| Compound | Symmetry | Method | Computed band gap [eV] |
|---|---|---|---|
| Cd3ZnTe4 | Cm | r²SCAN | 1.36 |